{"compound": "gas-phase reaction SiMeCl3 → SiCl3 + Me", "method": "a collision-limit estimate on r²SCAN-D4//PBE0-D3(BJ)", "remark": "not checked against measurements", "upper-limit estimate of log10(k∞ / s⁻¹) at T = 200 °C": -21.2, "upper-limit estimate of log10(k∞ / s⁻¹) at T = 300 °C": -14.3, "upper-limit estimate of log10(k∞ / s⁻¹) at T = 400 °C": -9.4}
{"compound": "gas-phase reaction CdMe2 → CdMe + Me", "method": "a collision-limit estimate on ωB97M(2)//PBE0-D3(BJ)", "remark": "not checked against measurements", "upper-limit estimate of log10(k∞ / s⁻¹) at T = 200 °C": -11.3, "upper-limit estimate of log10(k∞ / s⁻¹) at T = 300 °C": -6.2, "upper-limit estimate of log10(k∞ / s⁻¹) at T = 400 °C": -2.5}
{"compound": "gas-phase reaction GaH2(SiMe3) → GaH2 + SiMe3", "method": "a collision-limit estimate on CCSD(T)//PBE0-D3(BJ)", "remark": "not checked against measurements", "upper-limit estimate of log10(k∞ / s⁻¹) at T = 200 °C": -14.6, "upper-limit estimate of log10(k∞ / s⁻¹) at T = 300 °C": -9.0, "upper-limit estimate of log10(k∞ / s⁻¹) at T = 400 °C": -5.1}
{"compound": "gas-phase reaction SnH3 → SnH2 + H", "method": "a collision-limit estimate on PBE0-D3(BJ)", "remark": "not checked against measurements", "upper-limit estimate of log10(k∞ / s⁻¹) at T = 200 °C": -6.5, "upper-limit estimate of log10(k∞ / s⁻¹) at T = 300 °C": -2.6, "upper-limit estimate of log10(k∞ / s⁻¹) at T = 400 °C": 0.2}
{"compound": "gas-phase reaction GaCl3(OH2) → GaCl3 + H2O", "method": "a collision-limit estimate on r²SCAN-D4//PBE0-D3(BJ)", "remark": "not checked against measurements", "upper-limit estimate of log10(k∞ / s⁻¹) at T = 200 °C": 7.5, "upper-limit estimate of log10(k∞ / s⁻¹) at T = 300 °C": 9.1, "upper-limit estimate of log10(k∞ / s⁻¹) at T = 400 °C": 10.1}
{"compound": "gas-phase reaction ZnMe(OSiH3) → ZnMe + OSiH3", "method": "a collision-limit estimate on PBE0-D3(BJ)", "remark": "not checked against measurements", "upper-limit estimate of log10(k∞ / s⁻¹) at T = 200 °C": -30.6, "upper-limit estimate of log10(k∞ / s⁻¹) at T = 300 °C": -22.2, "upper-limit estimate of log10(k∞ / s⁻¹) at T = 400 °C": -16.3}
{"compound": "the gas-phase reaction As(SiMe3)3 → As(SiMe3)2 + SiMe3", "method": "a collision-limit estimate on CCSD(T)//PBE0-D3(BJ)", "remark": "not checked against measurements", "upper-limit estimate of log10(k∞ / s⁻¹) at T = 200 °C": -13.3, "upper-limit estimate of log10(k∞ / s⁻¹) at T = 300 °C": -7.4, "upper-limit estimate of log10(k∞ / s⁻¹) at T = 400 °C": -3.2}
{"compound": "the gas-phase reaction HfCpCl3 → HfCpCl2 + Cl", "method": "a collision-limit estimate on r²SCAN-D4//PBE0-D3(BJ)", "remark": "not checked against measurements", "upper-limit estimate of log10(k∞ / s⁻¹) at T = 200 °C": -35.8, "upper-limit estimate of log10(k∞ / s⁻¹) at T = 300 °C": -26.4, "upper-limit estimate of log10(k∞ / s⁻¹) at T = 400 °C": -19.9}
{"compound": "gas-phase reaction Zr(NMe2)2(OiPr)2 → Zr(NMe2)(OiPr)2 + NMe2", "method": "a collision-limit estimate on r²SCAN-D4//PBE0-D3(BJ)", "remark": "not checked against measurements", "upper-limit estimate of log10(k∞ / s⁻¹) at T = 200 °C": -16.9, "upper-limit estimate of log10(k∞ / s⁻¹) at T = 300 °C": -10.5, "upper-limit estimate of log10(k∞ / s⁻¹) at T = 400 °C": -6.0}
{"compound": "gas-phase reaction BH3(SMe2) → BH3 + Me2S", "method": "a collision-limit estimate on ωB97M(2)//PBE0-D3(BJ)", "remark": "not checked against measurements", "upper-limit estimate of log10(k∞ / s⁻¹) at T = 200 °C": 5.6, "upper-limit estimate of log10(k∞ / s⁻¹) at T = 300 °C": 7.6, "upper-limit estimate of log10(k∞ / s⁻¹) at T = 400 °C": 9.0}
{"compound": "the gas-phase reaction La(C5Me5)3 → La(C5Me5)2 + C5Me5", "method": "a collision-limit estimate on PBE0-D3(BJ)", "remark": "not checked against measurements; the functionals disagree widely", "upper-limit estimate of log10(k∞ / s⁻¹) at T = 200 °C": -5.9, "upper-limit estimate of log10(k∞ / s⁻¹) at T = 300 °C": -0.8, "upper-limit estimate of log10(k∞ / s⁻¹) at T = 400 °C": 2.8}
{"compound": "the gas-phase reaction Si(hmds)(OMe)3 → Si(OMe)3 + hmds", "system": "hmds: bis(trimethylsilyl)amido", "method": "a collision-limit estimate on ωB97M(2)//PBE0-D3(BJ)", "remark": "not checked against measurements", "upper-limit estimate of log10(k∞ / s⁻¹) at T = 200 °C": -34.5, "upper-limit estimate of log10(k∞ / s⁻¹) at T = 300 °C": -24.7, "upper-limit estimate of log10(k∞ / s⁻¹) at T = 400 °C": -17.8}